DFT results

Calculations on Al1 As5 B1 Ga3 in Cm with sX-LDA yield a theoretical E_g^dir of 1.326 eV. Calculations on a neutral Ge monovacancy (V_{Ge}) (site 2 of 3) in Ge2 Ir1 in C2/m (36-atom cell) with HSE12 (remark: doubtful) yield an electronic density of states near the Fermi level (within about 0.4 eV) of 0.274 states/eV per atom. Calculations on CsK2OCl in P4/mbm with optB88-vdW yield a theoretical band-gap energy of 0.7 eV. With GGA-PBEsol, we obtain for a (110) slab of Ir4 Zn5 (about 11 Å thick ({100} on the underlying cubic axes), with Ga for the outermost Zn) a theoretical band-gap energy of 0.0 eV. With HSE, we obtain for Hg substituting for Zn (site 1 of 2) in CdZn2S3 in R3m (1 in 8) (remark: doubtful: it includes the strain energy of another functional's geometry) an energy of substitution of 1.5 eV. With r²SCAN, we obtain for Sb1 Sc2 Te1 in P4/mmm a V/N of 25 Å3/atom. With HSE, we obtain for an Al substitutional on Zn (Al_{Zn}) (site 1 of 3) in ZnSe (zinc monoselenide) in R3m (1 in 12) a theoretical largest spacing between adjacent energy levels near the Fermi level of 2.303 eV and a theoretical energy gap between occupied and unoccupied states of 0.000 eV. Experimentally, undoped ZnSe (phase not stated) has a band gap of 2.82 eV (direct, low temperature). With PET-MAD-S 1.6 (machine-learned potential), we obtain for the (1 1 0) facet of Hf2 Ru1 Zn1 in P4/mmm (6.8 Å film) a specific surface energy of 1.9 J/m2. With HSE, we obtain for P substituting for Si (site 2 of 2) in ZrNb2Si2C5 in P3m1 (1 in 8) an electronic density of states near the Fermi level (within about 0.4 eV) of 0.244 states/eV per atom. Calculations on a Se substitutional on Te (Se_{Te}) in MnTe (manganese monotelluride) in I-4m2 (1 in 16) with GGA-PBEsol yield an energy of substitution of -0.7 eV. Calculations on a neutral Ta monovacancy (V_{Ta}) in Fe3 Sn1 Ta2 in P63/mmc (36-atom cell) with mBEEF yield an electronic density of states near the Fermi level (within about 0.4 eV) of 0.813 states/eV per atom, a spin polarisation in the vicinity of the Fermi level of 22.23 %, a net spin magnetisation per cell of 33.49 μB and a max. atomic spin moment m_s of 2.216 μB. With HSE06+D3(BJ), we obtain for a neutral Hf monovacancy (v_{Hf}) in Hf1 S6 V1 Zr1 in R3 (36-atom cell) a net spin magnetisation per cell of 0.000 μB and a max. atomic spin moment m_s of 0.003 μB.